Simulation summary

[r²SCAN+U] SrAg₂CuF₆ (strontium silver copper fluoride) (space group P2₁/c, no. 14): net magnetic moment = 0.1 μB per atom
[r²SCAN] RbRuF₆ (rubidium ruthenium fluoride) (space group R-3m, no. 166): net magnetic moment = 0.0 μB per atom
[r²SCAN+U+rVV10] CsFe₂SnCl₈ (cesium iron tin chloride) (space group C2/m, no. 12): net magnetic moment = 0.8 μB per atom
[r²SCAN] Rb₄CaPu₃O₈ (rubidium calcium plutonium oxide) (space group R-3m, no. 166): net magnetic moment = 0.9 μB per atom
[r²SCAN] MnGaAm3S7 (space group P63): net magnetic moment = 1.5 μB per atom
[r²SCAN] NaTlPdF₆ (sodium thallium palladium fluoride) (space group P4₂nm, no. 102): net magnetic moment = 0.0 μB per atom
[r²SCAN] ZnIrNbO₆ (zinc iridium niobium oxide) (space group P4₂nm, no. 102): net magnetic moment = 0.0 μB per atom
[r²SCAN] Ti₆InAl intermetallic (space group P-6m2, no. 187): net magnetic moment = 0.0 μB per atom
[r²SCAN] Co₃Pt intermetallic (space group Pmm2, no. 25): net magnetic moment = 1.5 μB per atom
[r²SCAN] Si64Se (space group P-43m): net magnetic moment = 0.0 μB per atom
[r²SCAN] MnFe14Si (space group Cmmm): net magnetic moment = 2.4 μB per atom
[r²SCAN] HfTiZn17 (space group R3m): net magnetic moment = 0.0 μB per atom